Computed values

1. gaseous CuF: PBE0-D3(BJ) dipole moment of the molecule, μ 4.99 D, HOMO level -7.45 eV, computed ΔE_HOMO-LUMO 4.41 eV, zero-point vibrational correction 3.7 kJ/mol, standard molar entropy at 298 K 226 J/(mol K), wavenumber of the strongest IR-active mode in the harmonic approximation 619 cm-1
2. CH₂CHCCH₂ adsorbed on the Ir(111) surface: r2SCAN+rVV10//rev-vdW-DF2 (remark: the same calculation in rev-vdW-DF2 missed its lab check) ΔE_form (ref. CH₄(g) and H₂(g)) 2.71 eV
3. dissociative electron capture by YI to give Y + I⁻ in the gas phase: B2GP-PLYP-D3(BJ)//ωB97X-D3(BJ) (remark: not checked against measurements; an atom's spin-orbit lowering may be too small) thermodynamic threshold energy at 0 K 0.95 eV
4. bare Mo(110), reaction MoCl5 → MoCl4* + Cl* at a full inhibitor layer of butylamine (bound by BuNH2 → C4H10N* + ½ H2; 5.9 per nm²), less one molecule per cell,, 1.54 nm² cell: optB88-vdW//r2SCAN+rVV10 (remark: not checked against measurements; the top may be a constrained point on the way into the layer) transition-state energy relative to the separated reactants -1.10 eV
5. Ge, Se on a lattice site (SeGe), at the measured lattice, charge +2, atom: Se with 4 Ge at 2.59 to 2.60 Å, part of the defect: r2SCAN ΔSCF (remark: such values missed their lab check, which had only other elements; one k-point can split like atoms by about 0.3 eV; less sure, as charge may have moved towards the hole) Se 3d XPS chemical shift vs. Se on the Ge site (q = 0) 0.96 eV, final-state contribution to the Se 3d core-level shift relative to Se on the Ge site in charge state 0 0.10 eV
6. gaseous Ru(C2Me2)(CO)3⁻, doublet, anion of: (2-butyne)tricarbonylruthenium: ωB97X-D3(BJ) Hirshfeld charge q(Ru) 0.19 e, Hirshfeld charge on the 2-butyne ligand -0.43 e, Hirshfeld q_min(CO ligand) -0.26 e, max. signed Hirshfeld charge on one CO ligand -0.25 e, Hirshfeld atomic spin population of ruthenium 0.53, Hirshfeld spin population on the 2-butyne ligand 0.14
7. hydroxylated α-Al₂O₃(0001) (15.3 bridging OH/nm²), surface Al atom (bonded to 5 O, and to O of the adsorbate; 0.9 Å below the adsorbate-free surface's top heavy atom) beside the adsorbed product of the step OH* + MeSO3H → O3SMe* + H2O, θ = 0.73 nm⁻²: HSE06 ΔSCF on r2SCAN+rVV10 geometries (remark: its lab check passed, but had no case like this; the product may have lower forms) Al 2p3/2 binding energy shift relative to the substrate peak 0.31 eV
8. Ta (Im3̄m, #229), freestanding [110]-oriented nanowire, 0.83 nm in diameter,, 14 atoms per unit cell: r2SCAN meta-GGA (remark: magnetic here, unlike the bulk, perhaps spuriously; functionals differ widely on its moments) largest atomic moment, m_max 0.40 Bohr magnetons, minimum local magnetic moment (negative if antiparallel to the largest) -0.39 Bohr magnetons, Σμ_i over all atoms in the 14-atom cell 0.02 Bohr magnetons
9. rutile (110) TiO₂/ZrO₂ SL, 2 then 1 cation planes per repeat, cell relaxed to zero stress and then held fixed, P1̄ symmetry, axes referred to ideal rutile with a ≤ b, one domain, 0 K: r2SCAN+rVV10 with PBEsol's Born charges and ε∞ (remark: this method missed its lab check; the rutile cell can't hold a distortion that may lower it; undoped rutile TiO2 comes out much too soft) εr (E ⊥ layers, between ±1 MV/cm) 72.9, change in cross-plane polarization from 0 to 1 MV/cm 6.37 μC/cm2, stored energy density at an out-of-plane field of 1 MV/cm 3.15 J/cm³
10. amorphous In-Ga-Zn-O (In:Ga:Zn = 1:4:1), Ga atom (neighbours O at 1.83, 1.86, 1.86 and 1.89 Å; nearest metal Ga at 2.82 Å; 2.0 Å from the defect) at an O vacancy (charge +1; the missing O was bonded to 1 In and 2 Ga; nearest metals Ga at 1.8 Å, Ga at 2.0 Å, In at 3.1 Å, Ga at 3.2 Å and Zn at 3.3 Å): r2SCAN meta-GGA (remark: a learned potential made the glass; this form is never the stable one in HSE06) s-channel spin population in the atom's projector augmented-wave sphere 0.006 electrons, p-projected spin density integrated over the atomic PAW sphere 0.011 electrons, l = 2 spin population in the atom's PAW augmentation sphere 0.009 electrons
11. gas-phase reaction SiMe3(NMe2) + H2O → SiMe3(OH) + HNMe2: r2SCAN-D4//PBE0-D3(BJ) (remark: not checked against measurements) reaction enthalpy change, ΔH_rxn (298 K) -48.5 kJ/mol
12. Si₃₀C₁₀O₅₅H₃₀ model of organosilicate glass (SiCOH) with a methyl-to-silicon ratio of 1:3, reaction Si-O + H2 → Si-H + H-O of one molecule with one Si-O bond, minimum over the sampled bonds of this type: PBE0-D3(BJ) on r2SCAN+rVV10 geometries (remark: barely checked against measurements; the glass is a bond-switching model; probably about 0.2 eV too low, to judge by coupled cluster on molecules) E(TS) − E(free molecule) − E(empty glass) 2.05 eV
13. HexSH adsorbed on bare Cu2O(111), 0.81 intact molecules per nm²: r2SCAN+rVV10 largest adsorption-induced change in S-H bond length 0.013 Å
14. LuAg2 (I4/mmm): r2SCAN + Boltzmann transport with electron-phonon scattering (remark: this method missed its lab check) phonon-limited electrical resistivity along a at 295 K 7.60 micro-ohm cm, c-axis phonon-limited resistivity at 295 K 7.40 micro-ohm cm, phonon-limited resistivity 3/Tr(σ) at 295 K 7.53 micro-ohm cm, carrier mean free path of the electrons at 295 K, as the ρλ product over the electron-phonon resistivity 21.3 nm
15. α-AlF3(01-12) at its sixfold site, ligand transfer F* + GeCl4 → Cl* + GeFCl3, which hands Cl to a top Al atom (originally bonded to 6 F), 1.92 nm² cell: r2SCAN+rVV10 bond distance of the new Cl–Al bond in the final state 2.14 Å
16. an adlayer of atomic C on Ru(10-15), 1.35 nm² cell: rev-vdW-DF2 (remark: the surface itself rearranges; lies above a mixture of thinner and denser layers in rev-vdW-DF2) Φ at 11.8 adsorbates per nm² 5.55 eV, average Bader charge per adsorbate at a coverage of 11.8 nm⁻² -0.64 e
17. amorphous In-Ga-Zn-O (In:Ga:Zn = 3:1:2), metal with a share of the trapped electrons at an O vacancy (charge 0): r2SCAN meta-GGA (remark: such values missed their lab check; a learned potential made the glass; some sites include a lasting rearrangement of the glass) average magnitude of C_Q(⁷¹Ga) over 5 such Ga sites 13.3 MHz, minimum absolute ⁷¹Ga quadrupolar coupling constant C_Q among 5 sites where that atom is Ga 9.8 MHz, greatest absolute value of e²qQ/h (C_Q) for ⁷¹Ga among 5 such sites occupied by gallium 19.9 MHz, ⁷¹Ga NMR C_Q magnitude spread (1σ, 5 sites where that atom is Ga) 4.2 MHz
18. tetragonal GeO₂, N on the O site (NO), charge 0, spin 1/2, about C2v symmetry, nucleus: Ge with 5 O at 1.86 to 1.92 Å and 1 N at 1.91 Å, 1.91 Å from the atom with the most spin, mean of 2 alike: PBEsol on HSE06 geometries CQ(⁷³Ge) 32.6 MHz, local spin population from Voronoi analysis -0.005 electrons
19. the Σ9 (114)[1-10] symmetric tilt grain boundary in rock-salt TaC: r2SCAN meta-GGA (remark: not checked against measurements) W_sep referenced to bulk-cut surfaces after relaxation 3.18 J m⁻², W_sep (perfect crystal, cleaved on the boundary planes) 5.33 J m⁻²
20. the reaction Al(CH3)* + H* → Al* + CH4* on Al-terminated γ-TiAl(110): harmonic transition-state theory on r2SCAN+rVV10//rev-vdW-DF2 (remark: the same calculation in rev-vdW-DF2 missed its lab check on barriers; the slab's lower magnetic state isn't used) log10 of the forward rate constant in s⁻¹ at 200 °C, per site at unit coverages -12.3, log10 of the forward rate constant in s⁻¹ at 300 °C, per site at unit coverages -7.9, log10 of the forward rate constant in s⁻¹ at 400 °C, per site at unit coverages -4.8, lg(k_rev/s⁻¹) at 300 °C, site-normalised, unit coverages 0.8
21. free-standing (100) slab of antipolar orthorhombic (Pbca) Hf₀.₅Zr₀.₅O₂ with 6 cation layers, indexed with a = 10.0 Å, b = 5.2 Å, c = 5.1 Å, alternating Hf/Zr layers, coverage of 1 H₂O per 27 Å² surface cell on each side: HSE06 on r2SCAN+rVV10 geometries (remark: not checked against measurements) E_form from bulk monoclinic P21/c and free molecular H₂O at 0 K 275.2 meV per cation, polymorph energy of the bulk from which the slab was cut, measured from the monoclinic (P21/c) bulk 55.4 meV per cation
22. Cu_5 cluster on a 1T-PtSe₂ monolayer, most stable 3D or vertical isomer: r2SCAN+rVV10 shortest Cu-Cu internuclear distance in the cluster 2.32 Å, min. distance to a surface selenium atom 2.28 Å, cluster charge by Bader (QTAIM) partitioning 0.56 e, total Hirshfeld spin moment of the cluster 0.0 Bohr magnetons, cluster–substrate binding energy excluding the relaxation of the detached cluster (positive = bound) 4.36 eV
23. Bi adatom defect on a suspended 1T-SnS₂ monolayer: dielectric-dependent range-separated hybrid r2SCAN (remark: such values missed their lab check) E(+2/+1) - E_VBM 1.11 eV, E_CBM - E(+2/+1) 2.47 eV, charge-state transition energy E(+2/+1) on the absolute vacuum scale -6.91 eV
24. RhAl (Pm3̄m, #221), random vacancies on the Al sublattice, Al-site fraction 24%, overall site fraction 11.8/100: DFT (PBEsol) typical Al–Al NN distance 2.86 Å, typical nearest-neighbor distance from Al to Rh 2.49 Å, typical Rh–Rh NN distance 2.83 Å